DFT results

| Compound | Symmetry | Case | Theory | Mean distance to the nearest neighbour [Å] | Distance between the film's outermost nuclei [Å] | Shortest distance between two atoms [Å] |
|---|---|---|---|---|---|---|
| rhombohedral InAlAsSb(11-20) surface | R3m, no. 160 | 8.7 Å film | PBE | 2.599 | 7.770 | 2.487 |